Simulation summary

Neutral Vac(Ga) in trigonal ScAgGa in P31m (27 atoms per supercell, pure elements as reference) was studied in DFT-r2SCAN, where its formation energy equals 2.10 eV.